Calculated properties

## hafnium germanate in P4/nbm
hybrid DFT (HSE06) results
strong-absorption onset (α = 10 μm⁻¹): 5.985 eV
reflectivity at 589 nm: 11.39 %
refractive index at 589 nm: 2.018
optical constant k at λ = 589 nm: 0.000
refractive index at 193 nm: 2.406
optical constant k at λ = 193 nm: 0.151

## Cl2HLa in R3m, nanosheet, 1 layer
optB88-vdW results
computed smallest direct gap: 4.310 eV

## HfN2Zr3 in Cmmm
DFT (r2SCAN) results
average DOS within approximately ±0.4 eV of the Fermi level: 0.439 states/eV per atom

## S5Sc6Se(0 1 0) in C2/m, 5.5 Å film
SevenNet-l3i5 (machine-learned potential) results
specific surface energy: 0.99 J m⁻²

## As2K4Pd(0001) in R-3m, 9.2 Å film
DFT (PBEsol) results
specific surface energy: 0.15 J m⁻²

## Ag4CuIn3 in P3m1
SevenNet-0 (machine-learned potential) results
arithmetic mean of the Voigt and Reuss shear moduli: 7.36 GPa
E_Hill: 21.21 GPa
elastic constant C11: 58.86 GPa
elastic constant C12: 53.00 GPa
elastic constant C13: 57.60 GPa
elastic constant C33: 103.8 GPa

## YRhAu2 in I4/mmm, (100) surface, 4.0 Å film
DFT (r2SCAN) results
specific surface energy: 1.41 J m⁻²

## N7Ti5Zr2 in I4/mmm
HISS results
average DOS within approximately ±0.4 eV of the Fermi level: 0.301 states/eV per atom

## FeRh2Pt in P4/mmm, neutral Pt vacancy, 32-atom cell, from the pure elements
DFT (PBEsol) results
formation enthalpy: 2.76 eV

## L12 CrPt3(3 1 1), 3.5 Å film
hybrid DFT (HSE06) results
magnetic moment: 0.81 μ_B/atom

## Ti3Pt3Ge2Si in Imm2
WC results
mh* (harmonic average over directions): 0.697 m₀

## AuFe2Rh in P4/mmm, neutral vacant Au site, 32-atom cell
TM results
average DOS within approximately ±0.4 eV of the Fermi level: 0.812 states/eV per atom
spin polarization P close to the Fermi level: -40.37 %
net μ_spin per cell: 54.37 μB
maximum site-projected spin moment: 2.974 μB

## palmierite-type Ba3Nb2O8, substitutional Hf on the Ba site (4-fold site), 1 in 6
PBEsol+DMFT results
max. long-lived d moment (PM state): 1.674 μB
largest unscreened (instantaneous) d-shell local moment: 2.029 μB

## Fe3Ni8 in C2/m
DFT (PBEsol) results
average DOS within approximately ±0.4 eV of the Fermi level: 0.985 states/eV per atom
spin polarization P close to the Fermi level: -47.97 %
arithmetic mean of the Voigt and Reuss shear moduli: 106.3 GPa
E_Hill: 275.3 GPa
maximum site-projected spin moment: 2.784 μB
ν (Hill average): 0.294

## pentatitanium trisilicide in P63/mcm, substitutional Bi on the Ti site (8-fold site), 1 in 30
DFT-LDA results
average DOS within approximately ±0.4 eV of the Fermi level: 0.788 states/eV per atom

## Cu5Mg in C2/m
r2SCAN+rVV10 results
formation energy: 0.00 eV/atom

## GeO6PbTe in P312
N12 results
average electronic part of the relative permittivity: 4.126
long-wavelength refractive index n∞ averaged over polarisation directions: 2.031
refractive index difference ne − no: -0.014

## Co2MgZr(1 1 0) in Fm-3m, 4.3 Å film
DFT (r2SCAN) results
work function: 3.79 eV

## As2BiSr5 in I4/mcm
r2SCAN+SOC results
average DOS within approximately ±0.4 eV of the Fermi level: 0.291 states/eV per atom

## O12Ru2Y5 in C2/m, substitutional Fe on the Ru site, 1 in 4
hybrid DFT (HSE06) results
remark: doubtful: two programs disagree under PBEsol
substitution energy E_sub: -0.53 eV

## BCoLaN(1 0 0) in P4/nmm, 9.2 Å film
DFT (r2SCAN) results
mean nearest-neighbour distance: 1.868 Å
extent of the slab's atomic coordinates along the surface normal: 7.401 Å
shortest nearest-neighbor distance: 1.396 Å

## Ge3Sc5 in P63/mcm, substitutional Na on the Sc site (15-fold site), 1 in 20
hybrid DFT (HSE06) results
average DOS within approximately ±0.4 eV of the Fermi level: 0.387 states/eV per atom

## Ba2LaTaO6 in C2/m
hybrid DFT (HSE06) results
computed maximum gap around the Fermi energy: 5.111 eV
computed E_gap (HOMO-LUMO): 5.111 eV

## cinnabar-type mercury telluride, substitutional Pt on the Hg site, 1 in 12
hybrid DFT (HSE06) results
remark: doubtful: it includes the strain energy of another functional's geometry
substitution energy E_sub: 0.50 eV

## Sb6Se5Sn3Te7 in P1
r2SCAN+rVV10 results
mean bond length at the Se site for 3-fold coordination: 2.914 Å

## STeW in P-6m2, neutral H interstitial defect, 24-atom cell
r2SCANh results
computed E_gap (HOMO-LUMO): 0.000 eV

## Fe11Si5 in Pm-3m, Ni substituting for Fe (next to 3 Fe and 5 Si), 1 in 22
DFT-LDA results
remark: doubtful: it includes the strain energy of another functional's geometry
substitution energy E_sub: 0.28 eV

## InAl2N2P in Cm, neutral P interstitial, 36-atom cell
DFT (r2SCAN) results
computed maximum gap around the Fermi energy: 0.375 eV
computed E_gap (HOMO-LUMO): 0.000 eV

## silver zinc tin sulfide in I-4, substitutional Pb on the Sn site, 1 in 4
ωB97X results
remark: doubtful
computed maximum gap around the Fermi energy: 5.500 eV

## Ge3SSe4Sn2 in Cm, substitutional Tl on the Sn site (next to 6 Se), 1 in 6
DFT (PBEsol) results
lattice parameter a: 6.864 Å
length of lattice vector b: 4.016 Å
c-axis length: 16.82 Å
⟨d⟩ from the doped site to its 6 NNs: 3.051 Å
ΔV_atom/V_atom: -0.450 %

## Bi2SeTe2(0 1 0) in P21/m, 8.7 Å film
DFT (r2SCAN) results
remark: doubtful: the cells may differ in a second way, such as a distortion that only some of them made, so their differences needn't come from the stated change
conduction band minimum below the vacuum level: 4.69 eV

## Ca2Sr5(0 1 0) in C2/m, 8.7 Å film
DFT (PBEsol) results
specific surface energy: 0.41 J m⁻²